Calculated properties

Crystal	Symmetry	System	Method	Remark	Result
Ta2Mo	I4/mmm	-	r2SCAN+SOC	-	density of states within about 0.4 eV of the Fermi level 0.912 states/eV per atom
V₃Ti₃W₂Si₈	Pmm2, No. 25	Zr dopant on a W site (Zr(W)) (next to 6 Si, 2 Ti and 4 W), 1 out of 4	DFT-PBEsol	-	density of states within about 0.4 eV of the Fermi level 0.580 states/eV per atom
Ga₄Pd₃PtCa₂	P4̄m2, No. 115	neutral Ga-on-Pd antisite (GaPd) (4-fold site), 30-atom supercell	DFT-r2SCAN	-	density of states within about 0.4 eV of the Fermi level 0.449 states/eV per atom
Ti5C4O	R-3m	P substituting for C (site 1 of 2), 1 in 16	DFT-HSE06	-	density of states within about 0.4 eV of the Fermi level 0.252 states/eV per atom
Al₂Co₄NbTi	P4̄m2, No. 115	-	vdW-DF2	-	density of states within about 0.4 eV of the Fermi level 0.871 states/eV per atom
Mo4ReS9Te	Cm	-	DFT-r2SCAN	-	density of states within about 0.4 eV of the Fermi level 0.403 states/eV per atom; spin polarisation near the Fermi level 8.30 %; largest spin moment on one atom 0.420 μB
Al₄Rh₃Ru	Pmmm, No. 47	-	HISS	-	density of states within about 0.4 eV of the Fermi level 0.126 states/eV per atom
GaAuNi₂	P4/mmm, No. 123	Pb dopant on a Ga site (PbGa), 1 out of 8	DFT-r2SCAN	doubtful: the average over energy may be far from the value at the Fermi level itself, and can even change the other way	density of states within about 0.4 eV of the Fermi level 0.452 states/eV per atom
Fe3Co4	R-3m	Cu substituting for Co (site 2 of 2), 1 in 16	DFT (LDA)	-	density of states within about 0.4 eV of the Fermi level 1.078 states/eV per atom; spin polarisation near the Fermi level -62.62 %; net spin moment of the cell 56.5 μB; largest spin moment on one atom 2.608 μB
Au₃Ir₂Hf₃	P6̄2m, No. 189	-	DFT-PBEsol	doubtful	density of states within about 0.4 eV of the Fermi level 0.497 states/eV per atom
Cu₂TiHfGe₄	P4mm, No. 99	Zr dopant on a Ti site (ZrTi), 1 out of 4	r2SCAN+SOC	-	density of states within about 0.4 eV of the Fermi level 0.385 states/eV per atom
InAgZr₆	Pm3̄, No. 200	neutral vacant In site (VIn), 32-atom supercell	DFT (LDA)	-	density of states within about 0.4 eV of the Fermi level 1.126 states/eV per atom
Mg6Sb2N	Fm-3m	-	r2SCAN-L	-	density of states within about 0.4 eV of the Fermi level 0.436 states/eV per atom
Al₄Ni₂MoNb	P4̄m2, No. 115	-	BEEF-vdW	-	density of states within about 0.4 eV of the Fermi level 0.850 states/eV per atom
B2 RuTi	Pm3̄m, No. 221	Na dopant on a Ti site (NaTi), x_Na = 3.7%	DFT-r2SCAN	-	density of states within about 0.4 eV of the Fermi level 0.262 states/eV per atom
RuZrBa₂O₆	Fm3̄m, No. 225	-	DFT-PBEsol	-	density of states within about 0.4 eV of the Fermi level 0.297 states/eV per atom; spin polarisation near the Fermi level -56.84 %; largest spin moment on one atom 1.175 μB
MoZrS₂Te₂	P3m1, No. 156	-	DFT (LDA)	-	density of states within about 0.4 eV of the Fermi level 0.452 states/eV per atom
NbTa₂CN₂	P3m1, No. 156	Zr dopant on a Nb site (ZrNb), 1 out of 4	r2SCAN+SOC	-	density of states within about 0.4 eV of the Fermi level 0.431 states/eV per atom
MgInBi	Pnma	-	optB88-vdW	-	density of states within about 0.4 eV of the Fermi level 0.243 states/eV per atom
LaZnSi	P63/mmc	Ge substituting for Si, 1 in 12	DFT-r2SCAN	-	density of states within about 0.4 eV of the Fermi level 0.561 states/eV per atom
Co₃MoSi₄	R3, No. 146	-	DFT-HSE06	-	density of states within about 0.4 eV of the Fermi level 0.345 states/eV per atom
HfZrCr4	F-43m	neutral Cr-on-Hf antisite, 24-atom cell	DFT-PBEsol	-	density of states within about 0.4 eV of the Fermi level 0.831 states/eV per atom; spin polarisation near the Fermi level 6.55 %; net spin moment of the cell 0.227 μB; largest spin moment on one atom 1.135 μB
ordered LaGa₀.₅Al₃.₅	P4̄m2, No. 115	-	MS-PBEl	-	density of states within about 0.4 eV of the Fermi level 0.472 states/eV per atom
Rh₄VMg₃	P4/mmm, No. 123	-	DFT-PBEsol	-	density of states within about 0.4 eV of the Fermi level 0.723 states/eV per atom; spin polarisation near the Fermi level 10.38 %; largest spin moment on one atom 0.273 μB
Mn₂YB₂	I4/mmm, No. 139	-	DFT-PBEsol	-	density of states within about 0.4 eV of the Fermi level 0.739 states/eV per atom; spin polarisation near the Fermi level 27.92 %; largest spin moment on one atom 0.834 μB
Hf₈C₃N₄	C2/m, No. 12	Ge dopant on a C site (GeC) (site 1 of 2), 1 out of 6	DFT-r2SCAN	-	density of states within about 0.4 eV of the Fermi level 0.246 states/eV per atom
In₂Pd₃S₂	R3̄m, No. 166	-	DFT-r2SCAN	-	density of states within about 0.4 eV of the Fermi level 0.411 states/eV per atom
ScPd	Pm-3m	Cd substituting for Pd, 1 in 16	DFT-HSE06	-	density of states within about 0.4 eV of the Fermi level 0.511 states/eV per atom
CaLa2Pd3	P4/mmm	-	DFT-HSE06	-	density of states within about 0.4 eV of the Fermi level 0.511 states/eV per atom
Sc₆O₅	C2/m, No. 12	F dopant on an O site (FO) (site 3 of 3), 1 out of 15	DFT-PBEsol	-	density of states within about 0.4 eV of the Fermi level 0.472 states/eV per atom
NbSe₂	P6₃/mmc, No. 194	-	rVV10	-	density of states within about 0.4 eV of the Fermi level 0.652 states/eV per atom
NiAs-type SnIr	P6₃/mmc, No. 194	Mn dopant on an Ir site (MnIr), x_Mn = 16.7%	rSCAN	-	density of states within about 0.4 eV of the Fermi level 0.461 states/eV per atom; spin polarisation near the Fermi level -17.05 %; net spin moment of the cell 3.913 μB; largest spin moment on one atom 3.889 μB